Crystal	Space group	System	Functional	Remark	Result
HfTiAuCu	P4mm	(110) facet, thickness t = 9.3 Å	DFT-r2SCAN	-	DOS within ~0.2 eV of EF 0.638 states/eV per atom
In5GaP6	C2	neutral missing P atom (v_P) (site 1 of 3), pure-element reservoirs, 36-atom supercell	PET-OMat-S+D3(BJ) (machine-learned potential)	-	formation energy 2.05 eV
HfAu5	C2/m	(100) facet, thickness t = 4.4 Å	HSE12s	doubtful: it includes the strain energy of another functional's geometry	E_surf 1.00 J/m2
CaAu6Zn6	C2/m	Ag substituting for Zn (site 2 of 2), 1 in 12	SOGGA	doubtful: it includes the strain energy of another functional's geometry	substitution energy 0.50 eV
VWO5	P4/n	-	DFT-PBEsol	-	R at 589 nm 19.21 %; real part of the complex refractive index at 589 nm 2.480; optical extinction coefficient at a wavelength of 589 nm 0.409; real part of the complex refractive index at 193 nm 1.559; optical extinction coefficient at a wavelength of 193 nm 1.200
ordered As2Te1.5S1.5	Cm	-	r²SCAN+D3(BJ)	doubtful	effective mass of electrons 0.27 m0
alpha-lithium aluminate	R-3m	-	evGW0@r²SCAN	-	computed Eg 9.77 eV
SrLa2S2F4	I4/mmm	(100) facet, thickness t = 8.0 Å	SevenNet-l3i5 (machine-learned potential)	-	E_surf 0.61 J/m2
NaRuBi2O6	R3	N replacing O (N_O) (3-fold site), sublattice concentration 1/18	DFT-r2SCAN	-	unit-cell edge length a 5.656 Å; unit-cell edge length c 14.64 Å; average distance from the dopant site to its nearest neighbor 1.714 Å; volume change per atom 0.752 %
RhPd2Cu5	Fmmm	Ru replacing Rh (Ru_Rh), sublattice concentration 1/4	DFT-r2SCAN	-	DOS within ~0.4 eV of EF 0.757 states/eV per atom; spin polarization ratio near the Fermi energy -19.97 %; net spin magnetization integrated over the cell 3.703 μB; maximum local spin moment 1.583 μB
BaZnCl4	Pbcn	neutral missing Ba atom (v_Ba), pure-element reservoirs, 24-atom supercell	DFT-r2SCAN	-	formation energy 11.17 eV
HfCrRuAl	F-43m	Mo replacing Cr (Mo_Cr), sublattice concentration 1/8	DFT-HSE06	-	computed largest gap near EF 0.261 eV; computed gap between the highest occupied and lowest unoccupied levels 0.261 eV; net spin magnetization integrated over the cell 24 μB; maximum local spin moment 3.437 μB
Ca8Rh	Fm-3m	-	DFT-HSE06	-	computed Eg 0.00 eV
CaAuAs	P6_3mc	(11-20) facet, thickness t = 6.6 Å	DFT (LDA)	doubtful: it includes the strain energy of another functional's geometry	E_surf 0.94 J/m2
RhNiZn2	P4/mmm	neutral Zn-on-Rh antisite, 32-atom cell, from the pure elements	OFR2	doubtful: it includes the strain energy of another functional's geometry	formation energy 0.87 eV
Y2AuCu4Ga3	P-4m2	neutral missing Cu atom (v_Cu) (site 1 of 3), 30-atom simulation cell	DFT-PBEsol	-	DOS within ~0.4 eV of EF 0.554 states/eV per atom
Cu2In2Sb	C2/m	(100) facet, thickness t = 17.2 Å	DFT-PBEsol	-	computed Eg 0.00 eV
RhCoCu2Al6	P3m1	neutral Co antisite on the Al site (Co_Al) (next to 6 Al, 4 Cu and 1 Rh), 30-atom simulation cell	WC	-	DOS within ~0.4 eV of EF 0.473 states/eV per atom; spin polarization ratio near the Fermi energy -12.59 %; net spin magnetization integrated over the cell 1.681 μB; maximum local spin moment 1.376 μB
Ca2Pd3	-	(110) surface slab, roughly 9 angstroms thick	DFT-PBEsol	-	DOS within ~0.2 eV of EF 0.471 states/eV per atom
TaNb8	-	(100) film, about 10 Å thick, with Hf for the outermost Nb	DFT-HSE06	-	computed Eg 0.00 eV
Zr2AuC	Cmcm	(100) facet, thickness t = 4.9 Å	DFT-r2SCAN	-	E_surf 2.27 J/m2
HfGa3	Fmmm	-	BEEF-vdW	-	DOS within ~0.4 eV of EF 0.299 states/eV per atom
Mg8LaAg4	I4/mmm	neutral Mg vacancy (14-fold site), 52-atom cell	r²SCAN-L	-	DOS within ~0.4 eV of EF 0.532 states/eV per atom
NiIn3	P4_2/mnm	-	SevenNet-0 (machine-learned potential)	-	bulk modulus B0 69 GPa
Cd3Zn4O7	R3m	neutral Zn vacancy (site 3 of 4), 42-atom cell, from the pure elements	GAM	doubtful: it includes the strain energy of another functional's geometry	formation energy 5.28 eV
Nb3Se4	P63/m	(0001) surface, 8.6 Å film	DFT-HSE06	doubtful	work function φ 4.29 eV
Ag2GaGeTe4	I-4	Zn replacing Ga (Zn_Ga), sublattice concentration 1/4	DFT-PBEsol	-	DOS within ~0.4 eV of EF 0.306 states/eV per atom
Nb3Ir	Pm-3n	Sn replacing Ir (Sn_Ir), sublattice concentration 1/8	DFT-r2SCAN	-	DOS within ~0.4 eV of EF 0.751 states/eV per atom
Ta2CrMn3	R-3m	-	DFT-PBEsol	-	DOS within ~0.4 eV of EF 1.250 states/eV per atom; spin polarization ratio near the Fermi energy 8.25 %; maximum local spin moment 0.864 μB
CuNiO2	C2/m	(100) facet, thickness t = 7.2 Å	r²SCAN+rVV10	doubtful	net spin moment 0.25 μB/atom
ZnS	P3m1	Ta substituting for Zn (site 2 of 8), 1 in 24	PET-OMat-S+D3(BJ) (machine-learned potential)	-	substitution energy 3.13 eV
MgPtSn	F-43m	neutral Pt vacancy, 24-atom cell, from the pure elements	DFT-HSE06	doubtful: it includes the strain energy of another functional's geometry	formation energy 2.54 eV